Calculated properties

Sb2Te3 (antimony(III) telluride) (space group #166), freestanding sheet, 1 layer by PW91 -> E_vac − E_VBM 4.08 eV
half-Heusler HfNiSi(110) slab, 8.1 Å film by GGA-PBEsol -> mean nearest-neighbour distance 2.390 angstrom, slab thickness between the outermost nuclei 6.183 angstrom, minimum distance between any two atoms 2.327 angstrom
HfZrTi2O8 (space group #119) by GGA-PBE -> direction-averaged optical dielectric constant 5.077
Al2Ni (space group #164) by LDA -> density of states within about 0.4 eV of the Fermi energy 0.440 states/eV per atom
TiMn2B6 (space group R-3m) by GGA-PBE -> density of states within about 0.4 eV of the Fermi energy 0.436 states/eV per atom, degree of spin polarisation around EF 1.77 %, max. atomic spin moment ms 1.974 μB, ΔE_mix vs. P6/mmm MnB2 and P6/mmm TiB2 47.58 meV/atom
beta-Ge3N4 (space group P63/m), neutral N vacancy (site 1 of 2), 28-atom cell by GGA-PBE (remark: doubtful) -> total magnetic moment per cell 0.407 μB, max. atomic spin moment ms 0.096 μB
ZnAl3C3 (space group R3m), (11-20) surface, 8.4 Å film by PET-OMat-S (machine-learned potential) -> surface energy γ 1.71 J m-2
PtS (space group P42/mmc), N substituting for S, 1 in 16 by r²SCAN -> substitutional energy 3.29 eV
InAl2P3 (space group #156), Sn_Al center (site 1 of 2), 1 in 8 by r²SCAN -> lattice constant a 4.001 angstrom, length of lattice vector c 9.777 angstrom, ⟨dNN⟩ (dopant site, 4-fold coordination) 2.570 angstrom, per-atom volume change ΔV/V0 2.083 %
ScAlSb2 (space group #160), Sc_Al⁰ center, 28-atom cell by HSEsol -> theoretical widest band gap in the vicinity of the Fermi level 1.645 eV, theoretical HOMO-LUMO gap 1.645 eV
CrTaO4 (chromium tantalate) (space group #109), (110) slab, 9.3 Å film by r2SCAN+rVV10 -> max. atomic spin moment ms 2.372 μB
Cu3TaSeS3 (space group R3m) by PET-OMat-S+D3(BJ) (machine-learned potential) -> atomic volume 20.1 Å3/atom
TiH2, (110) film, about 8 Å thick by GGA-PBE -> density of states within about 0.2 eV of the Fermi energy 0.515 states/eV per atom
ordered BeTe0.75Se0.25 (space group #215) by GGA-PBEsol -> crystal density 4.979 g/cc, mean nearest-neighbour distance 2.329 angstrom, lattice constant a 5.496 angstrom, mean separation ⟨d⟩ between tellurium and its 4 closest neighbors 2.416 angstrom, mean separation ⟨d⟩ between selenium and its 4 closest neighbors 2.277 angstrom
Ge (germanium) by MACE-MPA-0 (machine-learned potential) -> Voigt–Reuss–Hill shear modulus 42.39 GPa, Hill-averaged Young's modulus 106.7 GPa, elastic tensor component C11 112.2 GPa, elastic tensor component C12 54.01 GPa, elastic tensor component C44 54.54 GPa, ν_VRH 0.258 [measured: shear modulus = 54.8 GPa, Young's modulus = 131.7 GPa (298 K), C11 = 129 GPa (single crystal, 300 K), C12 = 49.23 GPa, C44 = 67 GPa (single crystal, 293 K, ultrasonic), Poisson's ratio = 0.28]
CsCl-type PdCu(110) slab, 14.7 Å film by r²SCAN -> surface energy γ 1.63 J m-2